tetragonal ordered RuSn$_{0.5}$Ge$_{0.5}$ (P4/mmm)
functional: r2SCAN meta-GGA
⟨ε$_2$^inter⟩ (800–2500 nm): 24

orthorhombic Hf$_2$NiC (Cmcm)
functional: r2SCAN meta-GGA
formation energy: -0.75 eV atom⁻¹

orthorhombic CsPuNbO$_6$ (Imma)
functional: r2SCAN+U
E above hull: 82 meV per atom
mass per unit volume: 6.09 g/cm³

orthorhombic ordered CoTeBr$_{0.5}$Cl$_{0.5}$ (Pmm2)
functional: r2SCAN+rVV10
size of the spin moment per cobalt atom with spin-orbit interaction included: 0.52 Bohr magnetons